{"compound": "GaN(0001) with 75% of the surface Ga atoms terminated by OH and 25% by H2O, after adsorption of 1.0 HF/nm²", "system": "1.05 nm² cell", "method": "rev-vdW-DF2//r2SCAN+rVV10", "remark": "a rebuilt layer, which a real surface needn't reach; the polar slab has an unscreened field; the starting surface has a lower form", "modification-induced vacuum level shift, measured against the potential deep inside the slab [eV]": 0.50}
{"compound": "rearranged clean β-Si3N4(0001) + 0.7 adsorbed HF per nm²", "system": "1.50 nm² cell", "method": "RPBE//r2SCAN+rVV10", "modification-induced vacuum level shift, measured against the potential deep inside the slab [eV]": -0.19}
{"compound": "reconstructed hydroxylated hexagonal La2O3(0001) with OH groups after adsorption of 5.0 HCl/nm²", "system": "1.20 nm² cell", "method": "rev-vdW-DF2//r2SCAN+rVV10", "remark": "a rebuilt layer, which a real surface needn't reach", "modification-induced vacuum level shift, measured against the potential deep inside the slab [eV]": 0.93}
{"compound": "rearranged form of fluorinated α-Al2O3(1-102), with terminal F and bridging F, after adsorbing 1.6 HF per nm²", "system": "1.22 nm² cell", "method": "r2SCAN+rVV10", "remark": "a rebuilt layer, which a real surface needn't reach", "modification-induced vacuum level shift, measured against the potential deep inside the slab [eV]": 0.67}
{"compound": "Ge(111), with one Cl on each top Ge atom, after adsorbing 14.4 O per nm²", "system": "1.25 nm² cell", "method": "RPBE//r2SCAN+rVV10", "remark": "a rebuilt layer, which a real surface needn't reach; r2SCAN+rVV10 missed its lab check on level shifts", "modification-induced vacuum level shift, measured against the potential deep inside the slab [eV]": -0.12}
{"compound": "clean GaAs(110) surface after uptake of 17.7 Cl atoms/nm²", "system": "1.35 nm² cell", "method": "HSE06//r2SCAN+rVV10", "remark": "a rebuilt layer, which a real surface needn't reach; r2SCAN+rVV10 missed its lab check on level shifts", "modification-induced vacuum level shift, measured against the potential deep inside the slab [eV]": 1.75}
{"compound": "rearranged bare monoclinic ZrO2(001) after replacement of 0.9 O/nm² with 2 Br each", "system": "1.07 nm² cell", "method": "RPBE//r2SCAN+rVV10", "modification-induced vacuum level shift, measured against the potential deep inside the slab [eV]": 0.33}
{"compound": "F-saturated Si(111) (one F bonded to each top Si atom) after 10.4 F per nm² has been adsorbed", "system": "1.15 nm² cell", "method": "HSE06//r2SCAN+rVV10", "remark": "a rebuilt layer, which a real surface needn't reach; r2SCAN+rVV10 missed its lab check on level shifts", "modification-induced vacuum level shift, measured against the potential deep inside the slab [eV]": -0.32}
{"compound": "α-quartz SiO2(10-10) with 7.6 vicinal silanols per nm², after replacing 0.8 OH per nm² by Cl", "system": "1.31 nm² cell", "method": "r2SCAN+rVV10", "modification-induced vacuum level shift, measured against the potential deep inside the slab [eV]": 0.07}
{"compound": "hydroxylated cubic bixbyite Y2O3(111) (initial bridging OH density 3.1 nm⁻²) at an adsorbed HCl coverage of 3.1 nm⁻²", "system": "1.94 nm² cell", "method": "r2SCAN+rVV10", "remark": "a rebuilt layer, which a real surface needn't reach", "modification-induced vacuum level shift, measured against the potential deep inside the slab [eV]": 0.91}